DFT results

Sc3Pd2Ga3Si (P-62m)
functional: PET-OMAD-S (machine-learned potential)
minimum optical phonon frequency ω_min at the Γ point (imaginary modes negative): 109.1 cm^-1

Ag₃PS₄ (silver thiophosphate) (Pmn2₁), biaxially strained by +1% in the (100) plane
functional: r²SCAN
energy difference ΔE with respect to the unstrained lattice: 0.977 meV atom⁻¹
avg. in-plane stress (+ = tension): 0.728 GPa

Co₆Lu₂YCa₃ (Cmmm)
functional: PET-OMat-S (machine-learned potential)
isotropic shear modulus μ (Hill approximation): 28.91 GPa
VRH-averaged elastic modulus E: 70.88 GPa
Voigt-Reuss-Hill Poisson ratio ν_VRH: 0.226
longitudinal wave velocity of the polycrystalline aggregate: 3.504 km s⁻¹
transverse sound velocity vt of the polycrystalline aggregate: 2.084 km s⁻¹
Debye temperature ΘD from the average sound velocity: 257.6 K

Al₃BP₃Sb (Amm2)
functional: PET-OMat-S (machine-learned potential)
bulk modulus B: 82 GPa

GaBa₂O₃Cl (P4/nmm), with the lattice vectors of Ba₂ScO₃Cl
functional: GGA-PBEsol
remark: without LO-TO splitting
maximum zone-center phonon frequency (no LO-TO splitting): 616 cm^-1

SrMgGa2 (Fm-3m)
functional: MACE-MPA-0 (machine-learned potential)
atomic volume: 23.6 Å³ per atom

Co₄NiTa (F4̄3m)
functional: MACE-MPA-0 (machine-learned potential)
atomic volume: 12.1 Å³ per atom

Fe₂CaSi₂ (I4/mmm), ε_[100] = +2%, uniaxial
functional: HSE12
net magnetic moment μ: 1.22 μ_B/atom